Q: What does PBEsol give for RuZn2Pd (Cmmm)?
A: The density of states N(E) averaged over approximately E_F ± 0.4 eV is 0.809 states/eV per atom and the maximum phonon frequency at Γ (simulation cell) is 242.8 cm^-1.

Task: estimate the HSE06 result for ScTeSe (P1).
Answer: density of states N(E) averaged over approximately E_F ± 0.4 eV 0.267 states/eV per atom